{"compound": "rhombohedral CoAuSi2As2", "space_group": "R3m, rhombohedral", "system": "keeping the CoZnSi2As2 lattice", "method": "DFT (PBEsol)", "mean NN distance [Å]": 2.402, "⟨d_NN⟩ (Au site, 8-fold coordination) [Å]": 2.657}
{"compound": "Sc2TaNbO8", "space_group": "C2", "method": "MACE-MPA-0 (machine-learned potential)", "average volume per atom [Å3/atom]": 11.4}
{"compound": "rhombohedral La2Ag4AlGa", "space_group": "R-3m, rhombohedral", "method": "DFT-LDA", "remark": "doubtful", "unit cell dimension c [Å]": 23.89}
{"compound": "hexagonal diyttrium dioxide sulfide", "space_group": "P-3m1, trigonal", "method": "DFT (PBE)", "remark": "doubtful", "average volume per atom [Å3/atom]": 16.6}